Computed values

When the neutral O vacancy (VO) in CdSb2O6 (P-31m) (vs. pure elements, 27 atoms/cell) is calculated with MACE-MPA-0 (machine-learned potential), the energy of formation is 4.03 eV.

When a neutral Kr interstitial (Kr_i) in MgY2Pd3Al4 (P-4m2) (vs. pure elements, 30 atoms/cell) is calculated with GGA-PBEsol, the energy of formation is 4.69 eV.